Calculated properties

Calculations on Pt5ZnBi in P4/mmm, No. 123 with r²SCAN yield a shortest Pt–Pt distance of 2.75 angstrom, a Pt–Zn nearest-neighbor distance of 2.75 angstrom and a Pt–Bi nearest-neighbor distance of 2.82 angstrom.
Calculations on C14H16N6O4 in P21, No. 4 with r2SCAN+rVV10 yield a C–H nearest-neighbor distance of 1.08 angstrom, a shortest N–N distance of 1.13 angstrom, a shortest C–C distance of 1.39 angstrom and a C–O nearest-neighbor distance of 1.39 angstrom.
Calculations on PbUV2O9 in P21/c with r²SCAN yield a V–O nearest-neighbor distance of 1.65 angstrom, a U–O nearest-neighbor distance of 1.79 angstrom and a Pb–O nearest-neighbor distance of 2.40 angstrom.
Calculations on Zr7In in Fm-3m, No. 225 with r²SCAN yield a Zr–In nearest-neighbor distance of 3.19 angstrom and a shortest Zr–Zr distance of 3.19 angstrom.
Calculations on RbBiSnS3 in P21/m, No. 11 with r2SCAN+rVV10 yield a Sn–S nearest-neighbor distance of 2.60 angstrom, a Bi–S nearest-neighbor distance of 2.81 angstrom and a Rb–S nearest-neighbor distance of 3.28 angstrom.
Calculations on La4MgTe7 in Cm, No. 8 with r2SCAN+rVV10 yield a Mg–Te nearest-neighbor distance of 2.94 angstrom and a La–Te nearest-neighbor distance of 3.14 angstrom.
With r²SCAN, we obtain for Ca2RuIrSn4 in Amm2 a Ru–Sn nearest-neighbor distance of 2.72 angstrom, an Ir–Sn nearest-neighbor distance of 2.74 angstrom, a Ca–Ru nearest-neighbor distance of 3.02 angstrom and a Ca–Ir nearest-neighbor distance of 3.04 angstrom.
Calculations on Rb4ScPu3Se8 in R-3m with r2SCAN+rVV10 yield a Sc–Se nearest-neighbor distance of 2.79 angstrom, a Pu–Se nearest-neighbor distance of 2.92 angstrom and a Rb–Se nearest-neighbor distance of 3.38 angstrom.